| crystal | symmetry | method | result |
|---|---|---|---|
| Sr2CaBN3 | P4/mmm | r2SCAN | shear modulus G 27.2 GPa; elastic modulus 73.0 GPa; Poisson's ratio σ 0.34; theoretical density 3.85 g/cc; bulk modulus of elasticity 75.2 GPa; A^U 3.1 |
| cubic PaIrSn | No. 216 | HSE06 | calculated band gap 0.89 eV |
| tetragonal FrNaBr2 | No. 129 | r2SCAN+rVV10 | conduction-band effective mass 0.34 mₑ |
| orthorhombic LiFeO2 | No. 33 | r2SCAN+U | separation of the two highest valence bands in the VBM spin channel 0.01 eV |
| Ti6Pd5Pt | Immm | r2SCAN | Drude plasma energy ħΩ_p 4.61 eV; RMS Fermi velocity 3.98 ×10⁵ m/s; resistivity–mean free path product (ρλ) 9.81 ×10⁻¹⁶ Ω m²; minimum plasma energy ħω_p 4.20 eV; largest principal plasma frequency 5.19 eV; resistivity–mean free path product along the best axis 7.92 ×10⁻¹⁶ Ω m² |
| trigonal Li2CeBr6 | No. 163 | r2SCAN+rVV10 | formation enthalpy -1.75 eV per atom |
| rhombohedral La3Y3ScSe8 | No. 166 | r2SCAN+rVV10 | free-carrier plasma energy without interband screening 3.60 eV; lowest plasmon frequency 11.47 eV; α_s (opaque sample) 54 %; visible transmittance T_vis at a film thickness of 10 nm 77 %; width of the hyperbolic frequency range 0.00 eV; average interband contribution to Im(ε) in the 800–2500 nm range 5.6 |
| Hf2MoO6 | P-1 | r2SCAN+U | elastic tensor component C45 -3.5 GPa; elastic tensor component C46 -0.5 GPa; elastic tensor component C56 -13.7 GPa |